## trigonal Ir1 O6 Pd1 Sr1 (space group P312, no. 149)
r2SCAN meta-GGA results
remark: doubtful
mean distance to the nearest neighbour: 2.012 Å
mean distance from the Ir site to its 6 nearest neighbours: 1.942 Å

## trigonal S1 Se7 Sn3 Ta1 (space group P3m1, no. 156), biaxially strained by +1% in the (0001) plane, cell otherwise fixed
r²SCAN+D3(BJ) results
mean distance to the nearest neighbour: 2.667 Å
shortest distance from Se to its first shell of neighbours: 2.645 Å
longest distance from Se to its first shell of neighbours: 2.696 Å

## rhombohedral B3 Cr1 (space group R-3m, no. 166), constrained to the WB3 lattice
r2SCAN meta-GGA results
mean distance to the nearest neighbour: 1.867 Å
mean distance from the Cr site to its 12 nearest neighbours: 2.333 Å

## orthorhombic Pt3 Rb2 S4 (space group Fmmm, no. 69), biaxially strained by -3% in the (001) plane, cell otherwise fixed
GGA-PBEsol results
mean distance to the nearest neighbour: 2.577 Å
shortest distance from Rb to its first shell of neighbours: 3.434 Å
longest distance from Rb to its first shell of neighbours: 4.461 Å

## tetragonal Cu8 W1 (space group I4/mmm, no. 139), constrained to the WNi8 lattice
r2SCAN meta-GGA results
mean distance to the nearest neighbour: 2.446 Å
mean distance from the Cu site to its 12 nearest neighbours: 2.488 Å

## hexagonal Mg1 N2 V1 (space group P6_3/mmc, no. 194), constrained to the MgMoN2 lattice
r2SCAN meta-GGA results
mean distance to the nearest neighbour: 2.107 Å
mean distance from the V site to its 6 nearest neighbours: 2.079 Å

## pyrite-type SnO2 (space group Pa-3), +3.38% shear strain between [110] and [001]
HSE06 hybrid DFT results
mean distance to the nearest neighbour: 2.065 Å
shortest distance from O to its first shell of neighbours: 2.053 Å
longest distance from O to its first shell of neighbours: 2.109 Å

## trigonal Ce2 S2 Te1 (space group P-3m1, no. 164), constrained to the Lu2S2Te lattice
GGA-PBEsol results
mean distance to the nearest neighbour: 2.746 Å
mean distance from the Ce site to its 4 nearest neighbours: 2.680 Å

## rhombohedral F6 Mo1 Ra1 (space group R-3m, no. 166), biaxially strained by +2% in the (11-20) plane, cell otherwise fixed
r2SCAN meta-GGA results
mean distance to the nearest neighbour: 2.079 Å
shortest distance from F to its first shell of neighbours: 1.947 Å
longest distance from F to its first shell of neighbours: 1.981 Å

## tetragonal Ga5 Ni1 Ta1 Ti1 (space group P4/mmm, no. 123), constrained to the TiTaNiAl5 lattice
r2SCAN meta-GGA results
mean distance to the nearest neighbour: 2.681 Å
mean distance from the Ga site to its 12 nearest neighbours: 2.797 Å

## orthorhombic Ag3 Cd1 La1 Si2 (space group Amm2, no. 38), constrained to the LaCuAg3Si2 lattice
GGA-PBEsol results
mean distance to the nearest neighbour: 2.547 Å
mean distance from the Cd site to its 2 nearest neighbours: 2.588 Å

## orthorhombic Ca1 Cu3 O4 (space group Cmmm, no. 65), under uniaxial strain of -1.5% in the [010] direction, other dimensions fixed
r2SCAN meta-GGA results
mean distance to the nearest neighbour: 1.976 Å
shortest distance from O to its first shell of neighbours: 1.903 Å
longest distance from O to its first shell of neighbours: 1.923 Å

## rhombohedral Al2 Ga5 P5 Sb2 (space group R3m, no. 160), constrained to the Ga5Al2As5Sb2 lattice
r2SCAN meta-GGA results
mean distance to the nearest neighbour: 2.455 Å
mean distance from the P site to its 4 nearest neighbours: 2.474 Å

## orthorhombic B3 C1 Hf2 (space group Imm2, no. 44), under uniaxial strain of -3% in the [010] direction, other dimensions fixed
r2SCAN meta-GGA results
mean distance to the nearest neighbour: 1.971 Å
shortest distance from B to its first shell of neighbours: 1.693 Å
longest distance from B to its first shell of neighbours: 1.794 Å

## trigonal Cd2 Se1 Te1 (space group P3m1, no. 156), strained +1.5% in shear between [0001] and [11-20]
HSE06 hybrid DFT results
mean distance to the nearest neighbour: 2.707 Å
shortest distance from Te to its first shell of neighbours: 2.798 Å
longest distance from Te to its first shell of neighbours: 2.845 Å

## orthorhombic Ag1 Au2 Pb1 (space group Cmc2_1, no. 36), constrained to the AgAu2Sn lattice
GGA-PBEsol results
mean distance to the nearest neighbour: 2.817 Å
mean distance from the Pb site to its 13 nearest neighbours: 3.086 Å